We ran PBEsol (partly with r²SCAN force constants) + T-matrix and Boltzmann transport on a substitutional tin impurity at the carbon site (Sn_{C}) in 3C-CSi (defect charge +2, spin moment 2 μ_B, concentration 1·10²⁰ cm⁻³, neglecting scattering by free electrons and holes) (remark: the same calculation in r2SCAN missed its lab check on dopants that give free carriers; the defect's scattering is probably a little low; leaves out scattering by the defect's spin or reorientation; may not be converged in the phonon mesh; rough, as its electronic state depends on the k-points) and found that its lattice thermal conductivity at 300 K (with only the defect's force-constant change) is 196 W/(m K).